{"compound": "hexagonal Y2ZnPbBi", "space_group": "P6_3/mmc", "system": "pair: Bi Pb", "method": "PET-MAD scaled to r²SCAN, in a cluster expansion on structures that the potential relaxed and DFT didn't", "remark": "or higher", "order–disorder T_c (MLIP cluster expansion, rescaled to DFT) [K]": 4000, "complete disordering temperature (MLIP-based cluster expansion, scaled to DFT) [K]": 4000}
{"compound": "kutnahorite (CaMn(CO3)2)", "system": "pair: Ca Mn", "method": "PET-OMATPES scaled to r²SCAN, in a cluster expansion on structures that the potential relaxed and DFT didn't", "order–disorder T_c (MLIP cluster expansion, rescaled to DFT) [K]": 620, "complete disordering temperature (MLIP-based cluster expansion, scaled to DFT) [K]": 630, "antisite fraction at 1000 K (MLIP cluster expansion scaled to DFT) [%]": 50, "DFT-scaled ordering energy (ML potential cluster expansion) [meV per atom]": 9}